DFT results

formula	case	functional	remark	²⁷Al Fermi contact coupling A_iso [MHz]	²⁷Al anisotropic hyperfine constant b (A∥ = a + 2b) [MHz]
AlN	complex of aluminum-site titanium and aluminum-site lithium (TiAl–LiAl), charge 0, spin 1/2, about Cs symmetry, nucleus: Al with 4 N at 1.87 to 1.91 Å, 1.89 Å from the atom with the most spin, mean of 2 alike	r²SCAN on HSE06 geometries	the isotropic part lacks core polarization	-25.8	0.71
sapphire (Al2O3)	complex of the oxygen vacancy and aluminum-site lanthanum (VO–LaAl), charge -1, spin 1/2, about C1 symmetry, nucleus: Al with 5 O at 1.85 to 2.08 Å, 2.85 Å from the atom with the most spin	r²SCAN on HSE06 geometries	the isotropic part lacks core polarization	240	10.1